Crystal; Space group; Functional; Remark; Formation enthalpy [eV per atom]
SrZn11; I41/amd; r2SCAN+SOC; doubtful: it includes the strain energy of another functional's geometry; -0.20
Sc5Al3; I4/mmm; DFT-HSE06; doubtful: it includes the strain energy of another functional's geometry; -0.38
Mo₂TaS₆; Cm, No. 8; HSE06+D3(BJ); doubtful: it includes the strain energy of another functional's geometry; -1.13
Al₅Cu₂Ni₂Ru; P4/mmm, No. 123; MS-PBEl; doubtful: it includes the strain energy of another functional's geometry; -0.56
AlPt₂Sc₃; Immm, No. 71; vdW-DF3-opt1; doubtful: it includes the strain energy of another functional's geometry; -1.05
Nb₃S₄; P3̄m1, No. 164; vdW-DF3-opt2; -; -1.27
PdBaSe₂; Cmcm, No. 63; AM05; -; -1.15
ordered Cd₀.₇₅Hg₀.₂₅S₀.₅Te₀.₅; P3m1, No. 156; DFT-HSE06; -; -0.54
Ni₄Pt₅; I4/mmm, No. 139; DFT-PBEsol; -; -0.05
BiSn₂Au; R3m, No. 160; DFT-PBEsol; -; -0.05
Al₆Cu₅Ni; Cmmm, No. 65; DFT-HSE06; doubtful: it includes the strain energy of another functional's geometry; -0.27
ordered MnCo₄Al₀.₅In₂.₅; P2/m, No. 10; DFT-HSE06; doubtful: it includes the strain energy of another functional's geometry; -0.02